Computed values

At the GGA-PBEsol level, the band of the C-O stretch of CO bonded to Ru (the higher in wavenumber of 2 such; one mode per cell) at the reacting site after the step O-H* + RuCpEt(CO)2 → O-Ru(C5H5)(CO)2* + C2H6 on α-cristobalite SiO2(101) with a single-silanol density of 4.9 nm⁻² (1.6 nm² supercell) (remark: such values missed their lab check in r2SCAN+rVV10; the product may have lower forms) shows a harmonic frequency ω of 2063 cm⁻¹.